{"formula": "H-covered Si(001)-2×1, strained by −3.0% in its plane", "case": "reaction Ge2H6(g) + H* → GeH3* + GeH4(g) (exchange with a surface group; the two bonds swap partners) at a surface Si atom, 2.22 nm² cell", "xc": "transition-state theory on RPBE//r2SCAN+rVV10", "remark": "not checked against measurements; a lower path may exist", "base-10 logarithm of the per-site rate (s⁻¹, per free site) of barrier crossing from the gas at 1 Torr and 400 °C": -20.6, "base-10 logarithm of the per-site rate (s⁻¹, per free site) of barrier crossing from the gas at 1 Torr and 600 °C": -15.2, "base-10 logarithm of the per-site rate (s⁻¹, per free site) of barrier crossing from the gas at 1 Torr and 800 °C": -11.7, "base-10 logarithm of the per-site rate (s⁻¹, per free site) of barrier crossing from the gas at 1 Torr and 1000 °C": -9.3}
{"formula": "amorphous InGaZnO_x (In/Ga/Zn molar ratio 2/1/2)", "case": "O atom (bonded to 2 In and 1 Ga; 3.10 Å from the defect) at an O vacancy holding one H (charge +1; as H on metal; the missing O was bonded to 3 In and 1 Ga; nearest metals Ga at 1.8 Å, In at 2.4 Å, In at 2.5 Å, In at 2.5 Å and Ga at 3.6 Å)", "xc": "HSE06 on r2SCAN geometries", "remark": "such values missed their lab check; a learned potential made the glass", "¹⁷O C_Q [MHz]": 5.95}
{"formula": "reaction HCOOH* + Cl* → HCOO* + HCl* on Mo(110) precovered with 5.3 Cl per nm²", "case": "1.12 nm² cell", "xc": "rev-vdW-DF2", "remark": "not checked against measurements; the layer rearranges into a higher form than its reference, and a lower one may exist; an adsorbed state may be short-lived", "reaction energy with each species adsorbed separately [eV]": 0.63}
{"formula": "amorphous In-Ga-Zn oxide (In:Ga:Zn = 5:1:6)", "case": "O atom (bonded to 4 Zn; 3.57 Å from the defect) at interstitial H (charge -1; as a hydroxyl; nearest metals Zn at 2.4 Å, In at 2.6 Å, In at 2.8 Å, In at 2.9 Å and In at 3.1 Å)", "xc": "LAK on r2SCAN geometries", "remark": "such values missed their lab check; a learned potential made the glass; metals trap two of the electrons, and in HSE06 such forms are almost never as stable as charge +1; includes a lasting rearrangement of the glass", "¹⁷O C_Q [MHz]": 1.45}
{"formula": "β-Si₃N₄(0001) termination carrying 6.0 NH₂ + 6.0 NH per nm²", "case": "surface N atom (bonded to 2 H and Si, and to B of the adsorbate; donating 2 H bonds to N; 0.1 Å below the adsorbate-free surface's top heavy atom) beside intact adsorbed BCl3, coverage 0.67 per nm²", "xc": "r2SCAN ΔSCF on r2SCAN+rVV10 geometries", "remark": "its lab check passed, but had no case like this", "N 1s core-electron binding energy (CEBE) from the adsorbate-free substrate's vacuum level on a scale anchored to one measured line [eV]": 403.49, "ΔBE(N 1s) vs. the substrate peak [eV]": 3.07, "initial-state component of the N 1s binding energy shift with respect to the substrate line [eV]": 2.38, "final-state contribution to the N 1s core-level shift relative to the substrate peak [eV]": 0.69}
{"formula": "a-InGaZnO₄ (low density, 5.53 g/cc)", "case": "O atom (bonded to 1 In and 2 Ga at 1.83 to 2.08 Å), defect-free, quenched sample 4", "xc": "r2SCAN with semicore states", "remark": "such values missed their lab check; a learned potential made the glass", "¹⁷O C_Q [MHz]": 5.61}
{"formula": "gas-phase reaction AlH(CH₃)₂ + H₂O₂ → Al(CH₃)₂(OOH) + H₂", "xc": "ωB97X-D3(BJ)", "ΔS‡ (298 K, 1 bar, singlet path, vs. separated reactants) [J/(mol K)]": -160.8, "ΔZPE‡ (singlet, relative to separated reactants) [kJ mol⁻¹]": -1.4}
{"formula": "aqueous cleavage of the Si-O bond of Si(OSi(OH)3)2F-OSi(OH)3 (a cluster model of SiO2) by OH⁻", "case": "3 further explicit waters, etchant at 1 mol/L, associative path", "xc": "ωB97M-V/SMD//B3LYP-D4", "remark": "this method missed its lab check", "electronic complexation energy (reactant complex minus separated reactants) [kJ mol⁻¹]": -135.0, "electronic energy of the first transition structure (Si–O formation accompanied by H transfer) measured from the reactants at infinite separation [kJ mol⁻¹]": -80.1, "Eel(adduct intermediate) − Eel(separated reactants) [kJ mol⁻¹]": -129.0, "electronic energy of TS2 (Si-O bond cleavage) relative to the separated reactants [kJ mol⁻¹]": -104.2, "relative electronic energy of the product complex (separated reactants set to zero) [kJ mol⁻¹]": -129.7}
{"formula": "tetragonal (P42/nmc) phase of Hf₀.₅Zr₀.₅O₂ doped with Sr on 6.25% of cation sites, with 3.12% of the O sites vacant for charge compensation", "case": "clamped to the polar phase's (111) plane at +2% biaxial strain, in its own lowest orientation, one quasi-random Hf15Zr15Sr2O62 cell", "xc": "LDA", "remark": "the same calculation in r2SCAN+rVV10 missed its lab check; the tetragonal cell is distorted, and is tetragonal only on average", "mean static k value at fixed strain": 29.3, "clamped static out-of-plane κ for a fourfold axis about 55° to the film normal": 24.0, "minimum principal static dielectric constant (clamped, constant strain)": 22.4, "ε2^S (static, ε1^S ≤ ε2^S ≤ ε3^S, principal values)": 25.8, "largest principal static εr at constant strain": 39.7}
{"formula": "Ni-Al compound NiAl", "sg": "Pm3̄m", "case": "H atoms dispersed at random in the lattice interstices, 6.1 per 100 lattice sites, atoms at rest, averaged over directions", "xc": "PBEsol + Kubo-Greenwood", "remark": "not checked against measurements", "residual resistivity ρ0 [μΩ cm]": 8.0, "specific residual resistivity of the defects ρ0/c [μΩ cm per % of sites]": 1.3}
{"formula": "transition state in the aqueous cleavage of the Hf-O bond of Hf(OH)3-OHf(OH)3 (a cluster model of HfO2) by acid hydrolysis with H3O⁺", "case": "3 further explicit waters, etchant at 1 mol/L, hydrolysis; at this point: Hf-O breaks", "xc": "B3LYP-D4/C-PCM", "Hf–O distance to the leaving group [Å]": 3.114, "imaginary frequency magnitude [cm^-1]": 74}
{"formula": "bare Ir(111)", "case": "C atom (in C3H9AlN; bonded to 3 H and N; one of 3 alike) of reacted AlH3(NMe3) (split into C3H9AlN (on Ir) and 3 × H (on Ir)), coverage 0.98 per nm²", "xc": "r2SCAN+rVV10", "remark": "other products may be lower", "length of the C–H bond [Å]": 1.09, "length of the C–N bond [Å]": 1.49, "vertical distance above the highest heavy atom of the adsorbate-free surface [Å]": 4.2}
{"formula": "the gas-phase ion-pair formation e⁻ + WO2(NH2) → WO2⁺ + NH2⁻ + e⁻", "xc": "B2GP-PLYP-D3(BJ)//ωB97X-D3(BJ)", "remark": "not checked against measurements", "0 K thermochemical threshold energy [eV]": 12.60}
{"formula": "gas-phase dissociative ionization e⁻ + AlCl3(NCMe) → AlCl2(NCMe)⁺ + Cl + 2 e⁻", "case": "NCMe: acetonitrile", "xc": "CCSD(T)//ωB97X-D3(BJ)", "remark": "not checked against measurements", "0 K thermochemical threshold energy [eV]": 11.04}
{"formula": "m-HfO₂", "case": "interstitial fluorine (Fᵢ), charge -1, C1 symmetry", "xc": "r2SCAN", "shortest F–Hf bond length at the defect [Å]": 2.135, "total spin magnetic moment [μ_B]": 0}
{"formula": "pyridine adsorbed on a free monolayer of h-BN", "case": "coverage 0.74 per nm², intact", "xc": "r2SCAN+rVV10", "surface deformation energy [eV]": 0.00, "E(adsorbate in adsorbed geometry) − E(relaxed free adsorbate) [eV]": 0.00, "interaction energy of the deformed adsorbate and surface [eV]": -0.44, "Ec^nl contribution to E_ads [eV]": -0.27}
{"formula": "antipolar o-Hf₀.₅Zr₀.₅O₂ (100) film (Pbca, freestanding, 6 cation layers thick)", "case": "indexed on a 10.0 × 5.2 × 5.1 Å cell, Hf and Zr in alternate planes, with 4 H2O taken up on each face per 27 Å² cell", "xc": "one-shot HSE06 on r2SCAN+rVV10 orbitals and geometries", "remark": "this method missed its lab check; some molecules are loosely bound and turn easily; sensitive to the arrangement of H; the k-mesh can miss a band edge", "ionization energy from the bulk VBM averaged over both surfaces [eV]": 8.70}
{"formula": "hydroxylated rutile SnO₂ (110) surface with terminal and bridging OH densities of 4.7 and 4.7 nm⁻² respectively", "case": "reaction O-H* + O-GaMe2* → (O)2GaMe* + CH4 (later ligand exchange; following O-H* + GaMe3 → O-GaMe2* + CH4; the grafted Ga is bonded to one O and one OH of the surface), 1.29 nm² cell", "xc": "r2SCAN+rVV10", "remark": "other bonds change too; sensitive to the slab's thickness", "Bader charge on the reacting O atom in the transition state [e]": -1.22, "Bader charge on the reacting H atom in the transition state [e]": 0.47, "Bader charge on the reacting Ga atom in the transition state [e]": 1.65, "Bader charge on the reacting C atom in the transition state [e]": -0.53}
{"formula": "Ge-H scission by OH⁻ (aq., Ge(SiH₃)F₂-H cluster for SiGe)", "case": "3 further explicit waters, etchant at 1 mol/L, an alternative to the lowest path found, associative path", "xc": "PBE0-D3(BJ)/SMD//B3LYP-D4", "remark": "this method missed its lab check; rough, as a constrained structure stands in for a saddle; ωB97M-V's barriers for Ge and SiGe are far above those from measured etch rates", "Gibbs free energy of activation ΔG‡ at 25 °C for the greatest climb from the reactants or any previously reached minimum [kJ mol⁻¹]": 122.8}
{"formula": "a-Cu₆₅Si₃₅", "case": "melt-quenched", "xc": "r2SCAN on PBEsol geometries", "remark": "a learned potential made the glass", "density of states at the Fermi level [states/(eV atom)]": 0.26}
{"formula": "amorphous In-Zn oxide (In:Zn = 1:5)", "case": "O atom (bonded to 4 Zn; 2.89 Å from the defect) at an O vacancy (charge +2; the missing O was bonded to 2 In and 2 Zn; nearest metals In at 1.8 Å, Zn at 2.2 Å, Zn at 2.5 Å, In at 2.9 Å and Zn at 3.2 Å)", "xc": "r2SCAN", "remark": "such values missed their lab check; a learned potential made the glass", "¹⁷O C_Q [MHz]": -2.07, "quadrupole asymmetry parameter η": 0.70}
{"formula": "amorphous SiO₂ film surface with an areal OH density of 4.1/nm²", "case": "reaction O-[C4H12NSi]* + AlMe3 → O-AlMe2* + [C4H12NSi]Me (AlMe3 = trimethylaluminium) at a full inhibitor layer of bis(dimethylamino)dimethylsilane (bound by SiMe2(NMe2)2 + H* → SiC4H12N* + C2H7N; 2.1 per nm²), 1.45 nm² cell, gas at 10 Pa", "xc": "transition-state theory on r2SCAN+rVV10", "remark": "not checked against measurements; one patch of a glass that a learned potential made; other bonds change too; the slab has a lower form; with estimated vibrations", "log10(net TOF / s⁻¹) at 150 °C, without competing reactions": -10.5, "log10(net TOF / s⁻¹) at 250 °C, without competing reactions": -8.2, "log10(net TOF / s⁻¹) at 350 °C, without competing reactions": -7.1}
{"formula": "interstitial O in non-crystalline In-Zn oxide of metal ratio In:Zn = 1:1", "case": "at a site where it rests at charge 0 as a peroxide ion, with O bonded to In at 2.16 Å, In at 2.16 Å, and O bonded to Zn at 2.01 Å, In at 2.23 Å", "xc": "HISS", "remark": "a learned potential made the glass; not checked against measurements, and a related check on crystals missed; one site in one model", "transition level (0/-2) below Ec [eV]": 0.84, "transition level (0/-2) above Ev [eV]": 2.13}
{"formula": "monoclinic ZrO₂", "sg": "P2₁/c", "case": "germanium incorporated on the zirconium sublattice (Ge_Zr), in its lowest form at each charge", "xc": "DD-r2SCAN", "remark": "not checked against measurements", "minimum principal component of the elastic dipole tensor, charge state -2, Fermi level at the valence band maximum (positive for expansion) [eV]": 8.2, "middle principal elastic dipole moment at charge -2, Fermi level at VBM (sign convention: positive expands the crystal) [eV]": 10.2, "largest principal value of the elastic dipole tensor in charge state -2 with the Fermi level at the VBM (positive for lattice expansion) [eV]": 19.5}